| Compound | Space group | Theory | Energy above the hull (EAH) [meV atom⁻¹] | Cohesive energy [eV/atom] | ρ_calc [g/cm3] |
|---|---|---|---|---|---|
| manganese aluminum silicide (MnAlSi) | Pnma | r2SCAN | 62 | 4.09 | 5.14 |
| Ba2Mg(BO3)2 | R-3m | r2SCAN | 0.0 | 6.22 | 5.05 |